MnCo2Ga8 [Cmmm]
functional: DFT (r2SCAN)
remark: metallic, and in good metals electrons carry most of the heat
B/G: 1.69
longitudinal sound velocity: 4.89 km/s
shear wave velocity: 2.81 km/s
average sound speed v_avg: 3.12 km/s
Debye temperature: 368 K
theoretical minimum κ_L: 0.91 W m-1 K-1